Computed values

Q: What does r²SCAN+D4 give for the Li$_{2}$Ba$_{2}$SbBi (11$\bar{2}$0) surface in P$\bar{6}$m2 (t$_{film}$ = 12.3 Å)?
A: The computed E$_{g}$ (direct) is 0.827 eV.

Task: estimate the HSE12 result for AgCl in P4$_{2}$/mnm.
Answer: computed E$_{g}$ (direct) 3.064 eV
In the lab, AgCl (Fm-3m) shows a smallest direct gap of 5.15 eV (single crystal, direct transition at zone centre).

Q: What does hybrid DFT (HSE06) give for the ScHfIr$_{2}$ (110) surface in P4/mmm (t$_{film}$ = 11.0 Å)?
A: The computed bandgap energy is 0.00 eV.

Task: estimate the DFT (PBEsol) result for the CaMgIn (100) surface in P4/nmm (t$_{film}$ = 13.4 Å).
Answer: specific surface energy 0.80 J/m²

Q: What does DFT (PBEsol) give for the La$_\text{Y}$ defect in Y$_{4}$ScSe$_{4}$ in I4/m (on 1 of 16 sublattice sites)?
A: The average DOS within approximately ±0.4 eV of the Fermi level is 0.625 states/eV per atom.

Task: estimate the AM05 result for Sr$_{4}$Cu$_{15}$AgAs$_{8}$ in Cm.
Answer: average DOS within approximately ±0.4 eV of the Fermi level 0.256 states/eV per atom

Task: estimate the PBEsol+D3 result for the Ag$_{2}$Sn (100) surface in I4/mmm (t$_{film}$ = 3.6 Å).
Answer: electron work function 4.25 eV

Q: What does DFT (PBEsol) give for the YCoAl$_{2}$ (001) surface in Cmcm (t$_{film}$ = 7.0 Å)?
A: The specific surface energy is 1.75 J/m².